First-principles data

[TM] WPtAu (P4/nmm), (100) surface, 6.9 Å film: D(E) averaged from about 0.2 eV below to about 0.2 eV above E_F = 0.689 states/eV per atom
[DFT-r2SCAN] BaLa₂Zn₃(101) slab (P4/mmm, No. 123), thickness t = 14.3 Å: D(E) averaged from about 0.2 eV below to about 0.2 eV above E_F = 0.939 states/eV per atom
[OFR2] VCrRuGa (F4̄3m, No. 216) (remark: doubtful): D(E) averaged from about 0.2 eV below to about 0.2 eV above E_F = 0.635 states/eV per atom, ⟨v_F⟩ = 2.398 10⁵ m/s, near-E_F spin polarization = -89.00 %, largest single-site spin moment (m_max) = 2.372 Bohr magnetons
[DFT-HSE06] Ni3CuAl3 (R3m), (11-20) surface, 6.7 Å film: D(E) averaged from about 0.2 eV below to about 0.2 eV above E_F = 0.436 states/eV per atom
[DFT-HSE06] Ti₂Co₃Ge(101̄0) slab (P6₃/mmc, No. 194), thickness t = 8.3 Å: D(E) averaged from about 0.2 eV below to about 0.2 eV above E_F = 0.621 states/eV per atom
[DFT-HSE06] VRuAg₂ (P4/nmm, No. 129): D(E) averaged from about 0.2 eV below to about 0.2 eV above E_F = 0.435 states/eV per atom
[v2-sregTM] Zr₂PdGa(110) slab (P4/mmm, No. 123), thickness t = 6.4 Å: D(E) averaged from about 0.2 eV below to about 0.2 eV above E_F = 0.884 states/eV per atom
[HISS] Ag₃Zn₃Ga₂(010) slab (C2/m, No. 12), thickness t = 8.5 Å (remark: doubtful): D(E) averaged from about 0.2 eV below to about 0.2 eV above E_F = 0.205 states/eV per atom
[DFT-HSE06] Hf₃Ti₂In(010) slab (Cmmm, No. 65), thickness t = 6.6 Å: D(E) averaged from about 0.2 eV below to about 0.2 eV above E_F = 1.528 states/eV per atom
[DFT-PBEsol] Mg₂Pd₃Sb(112̄0) slab (P3̄m1, No. 164), thickness t = 4.5 Å (remark: doubtful): D(E) averaged from about 0.2 eV below to about 0.2 eV above E_F = 0.357 states/eV per atom
[DFT-r2SCAN] Mg₂Pd₂In₃ (C2/m, No. 12): D(E) averaged from about 0.2 eV below to about 0.2 eV above E_F = 0.266 states/eV per atom
[SOGGA] La₃Pd₂CuAl₃(101̄0) slab (P6̄2m, No. 189), thickness t = 18.8 Å: D(E) averaged from about 0.2 eV below to about 0.2 eV above E_F = 0.688 states/eV per atom